{"compound": "KCoTiSe3", "space_group": "P21/m", "method": "DFT (r2SCAN)", "Curie Weiss temperature [K]": -254}
{"compound": "nickel rhodium tantalum oxide (NiRhTaO₆)", "space_group": "P4₂nm, #102", "method": "DFT (r2SCAN)", "Curie Weiss temperature [K]": 16}
{"compound": "NaBa3Ru2O9", "space_group": "P63/mmc", "method": "DFT (r2SCAN)", "Curie Weiss temperature [K]": 75}
{"compound": "intermetallic NbCo₅Al₄", "space_group": "P4/mmm, #123", "method": "DFT (r2SCAN)", "Curie Weiss temperature [K]": -357}
{"compound": "copper iron oxide (Cu₃FeO₆)", "space_group": "Cmmm, #65", "method": "DFT (r2SCAN)", "Curie Weiss temperature [K]": -314}
{"compound": "iron tantalum selenide (FeTa₂Se₄)", "space_group": "C2/m, #12", "method": "DFT (r2SCAN)", "Curie Weiss temperature [K]": -152}
{"compound": "ScCoSn", "space_group": "P4/nmm", "method": "DFT (r2SCAN)", "remark": "With all its spins parallel, the crystal lies 24 meV per spin above this order in r2SCAN, which is far less than in the model. So its spins don't follow the model, and none of these values can be relied on", "Curie Weiss temperature [K]": -66}
{"compound": "scandium titanium antimonide (ScTiSb)", "space_group": "I4/mmm, #139", "method": "DFT (r2SCAN)", "Curie Weiss temperature [K]": -118}